Calculated properties

- MgCdSeTe (R3m), Bi substituting for Cd, 1 in 16: DFT (r2SCAN) (remark: doubtful: the moment doesn't fit the electron count, so bands are partly filled on this k-mesh) net spin magnetisation per cell 0.750 Bohr magnetons, highest spin magnetic moment among all atomic sites 0.228 Bohr magnetons
- orthorhombic ordered Mg0.5Zn0.5O (C222), neutral vacancy on the Zn sublattice (V(Zn)) (site 1 of 2), supercell size: 24 atoms: PBEsol+SOC net spin magnetisation per cell 1.999 Bohr magnetons, highest spin magnetic moment among all atomic sites 0.386 Bohr magnetons, magnitude of the largest atomic orbital magnetic moment 0.002 Bohr magnetons
- orthorhombic AlGaScN3 (Cmc21), Mg substituting for Sc (Mg(Sc)), 1/4 substitution: r2SCAN+D3(BJ)-ATM (remark: doubtful: the moment doesn't fit the electron count, so bands are partly filled on this k-mesh) net spin magnetisation per cell 0.860 Bohr magnetons, highest spin magnetic moment among all atomic sites 0.224 Bohr magnetons
- rhombohedral Sb2Se2Te (R3m), Re substituting for Sb (Re(Sb)) (next to 6 Se), 25% Re doping: r2SCAN+rVV10 (remark: doubtful) net spin magnetisation per cell 0.167 Bohr magnetons, highest spin magnetic moment among all atomic sites 0.135 Bohr magnetons
- Cs2FeNiC6N6 (Fm-3m), neutral N vacancy, 32-atom cell: DFT (PBEsol) net spin magnetisation per cell 3 Bohr magnetons, highest spin magnetic moment among all atomic sites 1.509 Bohr magnetons
- monoclinic Zn3S2Te (Cc), P substituting for S (P(S)) (site 1 of 2), 1/12 substitution: DFT (r2SCAN) (remark: doubtful: the moment doesn't fit the electron count, so bands are partly filled on this k-mesh) net spin magnetisation per cell 0.861 Bohr magnetons, highest spin magnetic moment among all atomic sites 0.137 Bohr magnetons
- triclinic RbBr4 (P1), Ba substituting for Rb (Ba(Rb)) (9-fold site), 1/6 substitution: DFT (LDA) net spin magnetisation per cell 1 Bohr magnetons, highest spin magnetic moment among all atomic sites 0.181 Bohr magnetons
- monoclinic SrHOI (C2/m), Rb substituting for Sr (Rb(Sr)), 1/8 substitution: r2SCAN+D3(BJ) (remark: doubtful) net spin magnetisation per cell 0.267 Bohr magnetons, highest spin magnetic moment among all atomic sites 0.108 Bohr magnetons
- monoclinic Zn5Hg2S6Se (Cm), N substituting for S (N(S)) (site 1 of 6), 16.7% N doping: DFT (PBEsol) (remark: doubtful) net spin magnetisation per cell 0.105 Bohr magnetons, highest spin magnetic moment among all atomic sites 0.042 Bohr magnetons
- rhombohedral Cd5MgS6 (R3), Cu substituting for Cd (Cu(Cd)) (site 3 of 3), 1/20 substitution: DFT (PBEsol) net spin magnetisation per cell 0.994 Bohr magnetons, highest spin magnetic moment among all atomic sites 0.313 Bohr magnetons
- tetragonal WTiK2N4 (I-4), neutral vacancy on the K sublattice (V(K)) (site 1 of 2), supercell size: 40 atoms: DFT (r2SCAN) (remark: doubtful: the moment doesn't fit the electron count, so bands are partly filled on this k-mesh) net spin magnetisation per cell 0.850 Bohr magnetons, highest spin magnetic moment among all atomic sites 0.055 Bohr magnetons
- tetragonal WBaO4, Lu substituting for Ba (Lu(Ba)), 1/4 substitution: r2SCAN+SOC (remark: doubtful) net spin magnetisation per cell 0.955 Bohr magnetons
- chalcopyrite CuAlS2 (I-42d), Pt substituting for Al, 1 in 8: r2SCAN+D3(BJ)-ATM (remark: doubtful: the moment doesn't fit the electron count, so bands are partly filled on this k-mesh) net spin magnetisation per cell 1.667 Bohr magnetons, highest spin magnetic moment among all atomic sites 0.506 Bohr magnetons
- rhombohedral Al3In4PAs6 (R3m), neutral Al on the As site (Al(As)) (site 3 of 6), supercell size: 42 atoms: r2SCAN+D3(BJ)-ATM (remark: doubtful: the moment doesn't fit the electron count, so bands are partly filled on this k-mesh) net spin magnetisation per cell 0.667 Bohr magnetons, highest spin magnetic moment among all atomic sites 0.095 Bohr magnetons
- Ga7P3AsSb3 (P1), neutral Ga vacancy (site 2 of 7), 42-atom cell: DFT (r2SCAN) (remark: doubtful) net spin magnetisation per cell 0.375 Bohr magnetons, highest spin magnetic moment among all atomic sites 0.033 Bohr magnetons
- cubic AlN (F-43m), Te substituting for Al (Te(Al)), 1/27 substitution: hybrid DFT (HSE06) (remark: doubtful) net spin magnetisation per cell 0.250 Bohr magnetons, highest spin magnetic moment among all atomic sites 0.083 Bohr magnetons
- orthorhombic CuSiO3 (Pmma), Fe substituting for Cu (Fe(Cu)), 1/8 substitution: LDA+U (remark: not the ground state) net spin magnetisation per cell 11 Bohr magnetons, highest spin magnetic moment among all atomic sites 3.661 Bohr magnetons
- monoclinic NiNaSO4F (C2/c), Ca substituting for Na (Ca(Na)), 1/4 substitution: r2SCAN+rVV10 (remark: not the ground state) net spin magnetisation per cell 7 Bohr magnetons, highest spin magnetic moment among all atomic sites 1.546 Bohr magnetons
- RbTl2InBr4 (P2/m), neutral Tl-on-Br antisite (next to 1 In, 2 Rb and 3 Tl), 32-atom cell: DFT (r2SCAN) (remark: doubtful) net spin magnetisation per cell 2.002 Bohr magnetons, highest spin magnetic moment among all atomic sites 0.284 Bohr magnetons
- monoclinic InAgSeO5 (C2/c), neutral vacancy on the In sublattice (V(In)), supercell size: 32 atoms: DFT (r2SCAN) net spin magnetisation per cell 3.001 Bohr magnetons, highest spin magnetic moment among all atomic sites 0.510 Bohr magnetons
- rhombohedral Zn5Cd2S7 (R3m), neutral vacancy on the Cd sublattice (V(Cd)) (site 1 of 2), supercell size: 42 atoms: r2SCAN+D4 (remark: doubtful: the moment doesn't fit the electron count, so bands are partly filled on this k-mesh) net spin magnetisation per cell 0.750 Bohr magnetons, highest spin magnetic moment among all atomic sites 0.111 Bohr magnetons
- triclinic InCuBrI3 (P1), Te substituting for I (Te(I)) (site 3 of 3), 1/15 substitution: PBEsol+D3(BJ) net spin magnetisation per cell 0.999 Bohr magnetons, highest spin magnetic moment among all atomic sites 0.250 Bohr magnetons
- hexagonal delafossite CuScO2, Ce substituting for Sc (Ce(Sc)), 1/8 substitution: DFT (r2SCAN) net spin magnetisation per cell 0.999 Bohr magnetons, highest spin magnetic moment among all atomic sites 0.901 Bohr magnetons
- rhombohedral Al2Ga5As6Sb (R3m), neutral vacancy on the Ga sublattice (V(Ga)) (site 4 of 5), supercell size: 42 atoms: hybrid DFT (HSE06) (remark: doubtful) net spin magnetisation per cell 1 Bohr magnetons